## HfTa3Si2 (131) surface in Fmm2
r2SCAN meta-GGA results
surface energy γ: 2.56 J/m^2

## Cs3Bi7O9Te3 in P-3
r2SCAN meta-GGA results
formation enthalpy: -1.17 eV per atom

## Li6MgTe4 in P-4m2
r2SCAN meta-GGA results
formation enthalpy: -1.16 eV per atom

## LiScNiSn in F-43m, elements: metals
r2SCAN meta-GGA results
formation energy E_f of the most favorable swap defect between two different elements: 1.60 eV

## V5B6 (151) surface in Cmmm
r2SCAN meta-GGA results
surface energy γ: 3.49 J/m^2

## Y6In3O2 in I4/mmm
r2SCAN+rVV10 results
magnetic moment per atom: 0.00 μ_B/atom

## LuCuS2 in P2/m
r2SCAN meta-GGA results
magnetic moment per atom: 0.00 μ_B/atom

## CuRuO2 (01-12) surface in R-3m
DFT-LDA results
surface energy γ: 1.07 J/m^2

## Sr2NiO4 in Pbam
r2SCAN meta-GGA results
shear modulus: 57 GPa
Young's modulus of elasticity: 144 GPa

## Rb2PtTeO5 in Cmcm
r2SCAN meta-GGA results
computed band-gap energy: 1.94 eV

## CsHf4O7N in P42/m
r2SCAN meta-GGA results
magnetic moment per atom: 0.00 μ_B/atom

## Ca3YSn8P8 in R-3m
r2SCAN meta-GGA results
shear modulus: 21 GPa
Young's modulus of elasticity: 56 GPa